crystal  functional  remark  result
PdSc on amorphous SiO2  r2SCAN meta-GGA  a learned potential made the glass  effective workfunction Φ$_{eff}$ 3.47 eV; Φ$_{m}$ of the separated electrode 3.09 eV; work of separation with slabs frozen at the interface geometry 2.42 J/m2
Os$_{3}$Ti gate on SiO$_{2}$  r2SCAN meta-GGA  a learned potential made the glass  effective workfunction Φ$_{eff}$ 4.03 eV; Φ$_{m}$ of the separated electrode 3.92 eV; work of separation with slabs frozen at the interface geometry 1.62 J/m2
YZr gate on ZrO$_{2}$  r2SCAN meta-GGA  a learned potential made the glass; this method failed a lab check: effective work function on HfO₂  effective workfunction Φ$_{eff}$ 3.56 eV
Nb$_{3}$Hf gate on SiO$_{2}$  r2SCAN meta-GGA  a learned potential made the glass  effective workfunction Φ$_{eff}$ 3.79 eV; Φ$_{m}$ of the separated electrode 3.63 eV; work of separation with slabs frozen at the interface geometry 2.41 J/m2
Sb$_{3}$Ta gate on ZrO$_{2}$  r2SCAN meta-GGA  a learned potential made the glass; this method failed a lab check: effective work function on HfO₂  effective workfunction Φ$_{eff}$ 4.53 eV
Ti$_{3}$Be gate on Al$_{2}$O$_{3}$  r2SCAN meta-GGA  a learned potential made the glass; this method failed a lab check: effective work function on HfO₂  effective workfunction Φ$_{eff}$ 3.86 eV
Al on amorphous HfSiO4  r2SCAN meta-GGA  a learned potential made the glass; this method failed a lab check: effective work function on HfO₂  effective workfunction Φ$_{eff}$ 3.91 eV
AlOs gate on Al$_{2}$O$_{3}$  r2SCAN meta-GGA  a learned potential made the glass; this method failed a lab check: effective work function on HfO₂  effective workfunction Φ$_{eff}$ 3.98 eV
Ru$_{3}$Ca gate on HfO$_{2}$  r2SCAN meta-GGA  a learned potential made the glass; this method failed a lab check: effective work function on HfO₂  effective workfunction Φ$_{eff}$ 3.38 eV
Nb3Hf on amorphous ZrO2  r2SCAN meta-GGA  a learned potential made the glass; this method failed a lab check: effective work function on HfO₂  effective workfunction Φ$_{eff}$ 3.88 eV
W$_{3}$Mg gate on Al$_{2}$O$_{3}$  r2SCAN meta-GGA  a learned potential made the glass; this method failed a lab check: effective work function on HfO₂  effective workfunction Φ$_{eff}$ 3.50 eV
Be$_{3}$Ru gate on Al$_{2}$O$_{3}$  r2SCAN meta-GGA  a learned potential made the glass; this method failed a lab check: effective work function on HfO₂  effective workfunction Φ$_{eff}$ 3.85 eV
Ta3Zr on amorphous HfO2  r2SCAN meta-GGA  a learned potential made the glass; this method failed a lab check: effective work function on HfO₂  effective workfunction Φ$_{eff}$ 3.55 eV
Cu$_{3}$Ru gate on SiO$_{2}$  r2SCAN meta-GGA  a learned potential made the glass  effective workfunction Φ$_{eff}$ 4.11 eV; Φ$_{m}$ of the separated electrode 4.30 eV; work of separation with slabs frozen at the interface geometry 0.622 J/m2
Pt$_{3}$Co gate on SiO$_{2}$  r2SCAN meta-GGA  a learned potential made the glass  effective workfunction Φ$_{eff}$ 5.08 eV; Φ$_{m}$ of the separated electrode 5.37 eV; work of separation with slabs frozen at the interface geometry 0.373 J/m2
GaSi on amorphous ZrO2  r2SCAN meta-GGA  a learned potential made the glass; this method failed a lab check: effective work function on HfO₂  effective workfunction Φ$_{eff}$ 3.90 eV